Computed values

tetragonal Al₂C₂Fe₃Mo₃ in P-4m2, point defect Cr_Mo (site 2 of 2), 16.7% Cr doping by DFT-PBE => lattice parameter along the a axis 3.956 Å, unit-cell parameter c 7.918 Å, doped-site bond distance d_avg, averaged over the 2 nearest neighbours 1.874 Å, ΔV_atom/V_atom -2.244 %
rhombohedral Ag₂BrCl in R-3m, point defect Zn_Ag, 7.14% Zn doping, in-plane biaxial strain of -1.5%, (0001) orientation (pseudocubic {111}) by DFT-PBE => lattice parameter along the a axis 3.993 Å, unit-cell parameter c 20.31 Å, doped-site bond distance d_avg, averaged over the 6 nearest neighbours 2.644 Å, ΔV_atom/V_atom 0.560 %
hexagonal S₃SeW₂ in P-6m2 by r2SCAN+rVV10 => theoretical widest band gap in the vicinity of the Fermi level 0.991 eV, theoretical energy gap between occupied and unoccupied states 0.991 eV
tetragonal Al₂AsSb in P-4m2 by RPBE+D3 => elastic Debye temperature θ_D 327.8 K
(11-20) rhombohedral AgCo surface in R-3m, 4.0-Å-thick slab by DFT-PBEsol => specific surface energy 1.55 J/m2
rhombohedral C₄GeSi₄Sn in R3m, point defect B_C (site 3 of 4), 8.33% B doping by DFT (r2SCAN) => N(E) within ~0.4 eV of E_F 0.066 states/eV per atom
cubic aluminium antimonide in F-43m, point defect Al_Sb (q = 0), 32-atom simulation cell by DFT-PBEsol (remark: doubtful) => total magnetic moment per cell 0.207 μ_B, maximum site-projected spin moment 0.011 μ_B
rhombohedral Ge₄Si₃ in R3m by DFT-PBEsol => lattice parameter along the a axis 3.932 Å, unit-cell parameter c 67.38 Å